DFT results

We ran DD-PBE0 on BaAg2SnS2Se2 (C2) (biaxially strained by +2% in the (001) plane, cell otherwise fixed) and found that its calculated smallest direct gap is 1.973 eV.